DFT results

Formula  Symmetry  Functional  Result
3R-tantalum carbosulfide  #166  r2SCAN+rVV10  ħω_p 4.18 eV; root mean square (RMS) electron velocity on the Fermi surface 6.15 ×10⁵ m/s; ρλ 19.0 ×10⁻¹⁶ Ω m²; minimum plasma frequency 1.55 eV; ω_p,max 4.99 eV; ρλ along the most favorable axis 13.3 ×10⁻¹⁶ Ω m²
LiYb2Fe2N3  #15  r²SCAN  electronic density of states at the Fermi level N(E_F) 0.20 per eV per atom
NaLaCd2O4  #139  r²SCAN  average volume per atom 14.0 Å³/atom
K2ZnSn2Se6  #130  r2SCAN+rVV10  shortest Sn–Se bond length 2.51 Å; shortest Zn–Se bond length 2.51 Å; shortest K–Se bond length 3.34 Å
MgScCrS4  #74  HSE  calculated E_gap 2.52 eV
Sn4Te3S  Pmn21  r2SCAN+rVV10  electric field gradient (EFG) V_zz at sulfur nuclei 1.77 ×10²¹ V/m²; electric field gradient asymmetry η at the sulfur nucleus 0.37; abs(C_Q) for S 2.98 MHz; highest S NQR frequency 1.52 MHz
RaSr2Mn2Si4O14  #5  HSE  max. abs. magnetic moment per Mn atom (within atomic spheres) 3.32 Bohr magnetons
Sc2Sn3Bi  #141  r²SCAN  C_abs/V of a small sphere in water (400–700 nm) 13 μm²/μm³; C_abs/V of a small sphere in water (700–1350 nm) 4.4 μm²/μm³
Na5SrCl7  #63  HSE  calculated smallest direct gap 6.49 eV; calculated fundamental gap including spin–orbit effects 6.48 eV
NaFeBr3  #40  r2SCAN+U+rVV10  average volume per atom 30.1 Å³/atom
HfFeB4  #55  r²SCAN  number of electrons in occupied 5d states per Hf atom 2.9; hafnium 5d band centre (filled states only, Fermi level at zero) -4.69 eV; number of electrons in occupied 3d states per Fe atom 6.8; iron 3d band centre (filled states only, Fermi level at zero) -2.56 eV; number of electrons in occupied 2p states per B atom 2.6; boron 2p band centre (filled states only, Fermi level at zero) -5.70 eV
Ba8As5H  I-4  r2SCAN+rVV10  number of electrons in occupied 1s states per H atom 1.6; normalized first moment of the occupied H 1s projected density of states about the VBM -2.72 eV
HfTiMoCu  #99  r²SCAN  shortest Ti–Mo bond length 2.69 Å; shortest Ti–Cu bond length 2.76 Å; shortest Hf–Cu bond length 2.81 Å
SrAuAl  P4/nmm  r²SCAN  absorptive part of the interband relative permittivity at 3 eV 6.9; absorptive part of the interband relative permittivity at 5 eV 4.9
Ta2V3Pt  #194  r²SCAN  average Bader volume of Ta 16.5 Å3; average Bader volume of V 12.0 Å3; average Bader volume of Pt 21.8 Å3
rubidium niobate  #2  r²SCAN  calculated E_gap 4.00 eV
Rb2NaAl3F12  #11  r2SCAN shifted to the HSE06 gap  zero-frequency electronic refractive index 1.38; electronic contribution to the dielectric constant 1.90; real refractive index (589 nm) 1.38; long-wavelength Δn 0.003; birefringence Δn at 589 nm 0.003; Abbe value 130
K3MgTi7O16  #1  r2SCAN+U  electric field gradient (EFG) V_zz at magnesium nuclei 0.65 ×10²¹ V/m²; electric field gradient asymmetry η at the magnesium nucleus 0.38; abs(C_Q) for Mg 3.15 MHz; highest Mg NQR frequency 0.919 MHz
Sr2UF8  #12  r2SCAN+U  m_e* (DOS) 32 m0; CB effective density of states at room temperature 4.6e+21 cm^-3; separation between the lowest conduction band and the next one of the same spin 0.11 eV; m*_DOS,h 41 m0; effective density of states at the valence band edge at room temperature 6.6e+21 cm^-3; E(VB) − E(VB−1) in the spin channel of the valence-band maximum 0.04 eV
Ca2Au3Zn4Ga  #115  r²SCAN  ε_1 at 633 nm -19; imaginary part of the dielectric constant at a wavelength of 633 nm 15
hexagonal Dy(OH)3  P63/m  r²SCAN  average Bader volume of Dy 12.6 Å3; average Bader volume of O 13.0 Å3; average Bader volume of H 2.7 Å3
K2AgPbBr6  P21/c  r2SCAN+rVV10  electronic density of states at the Fermi level N(E_F) 0.22 per eV per atom
NiPdTe3  #6  r²SCAN  C_abs/V of a small sphere in water (400–700 nm) 20 μm²/μm³; C_abs/V of a small sphere in water (700–1350 nm) 3.9 μm²/μm³
SrCu4Si2  #140  r²SCAN  perceptual lightness L* 69; a* value 2; CIELAB yellow-blue coordinate b* -4; chroma C* 5